{"compound": "WMo2N3", "space_group": "P-3m1, trigonal", "system": "uniaxially strained by -3% along [1-100]", "method": "DFT-PBEsol", "average transverse strain [%]": 0.754}
{"compound": "Fe3Co2Ni", "space_group": "Cmmm, orthorhombic", "method": "DFT-PBE", "longest Ni–neighbour distance in the first coordination sphere [Å]": 3.022}